Pb3SnSe4 (space group C2/m), (010) surface, 6.4 Å film
functional: DFT (PBEsol)
surface energy per unit area: 0.56 J/m²

Nb5Ta2, (0001)-oriented film, approximately 13 Å thick, {111} in cubic notation, with vanadium replacing the outermost tantalum
functional: DFT (PBEsol)
WF: 4.04 eV

Al4GaB3P8 (space group Cm), neutral Ga self-interstitial, calculated in a cell of 32 atoms
functional: DFT-LDA
computed energy gap between occupied and unoccupied states: 0.000 eV

CuSrAs(11-20) slab (space group P-6m2), 6.2 Å thick
functional: DFT (r2SCAN)
electron affinity: 3.33 eV

Al5Zn2Ba (space group Immm)
functional: DFT (PBEsol)
ΔH_f: -0.16 eV atom⁻¹

ZnCd3STe3(11-20) slab (space group R3m), 8.8 Å thick
functional: r2SCAN+D3(BJ)-ATM+SOC
remark: doubtful: it includes the strain energy of another functional's geometry
surface energy per unit area: 0.34 J/m²

TaTiN (space group P3m1), O substitutional on N, 1 of 9 replaced
functional: hybrid DFT (HSE06)
substitution energy: -0.64 eV

RhIrLa2P2O2 (space group P-4m2)
functional: DFT (r2SCAN)
cell parameter a: 4.016 angstrom
unit-cell parameter c: 8.631 angstrom